First-principles data

* rhombohedral Ca2PtGaO6 [R-3]: HSE06 shear sound speed (polycrystalline) 2.538 km/s, Θ_D (elastic) 381.6 K
* trigonal Co2Fe7 [P-31m]: LDA (remark: doubtful: it includes the strain energy of another functional's geometry) ΔE_f -0.06 eV/atom
* orthorhombic Cs2Sn2Cl5I [Amm2], biaxially strained by +2% in the (001) plane: PBEsol elastic strain energy 4.609 meV per atom, average in-plane normal stress (+ tensile, − compressive) 0.982 GPa
* tetragonal Ag3Al [I4/mmm]: LDA volume 15.7 Å³ per atom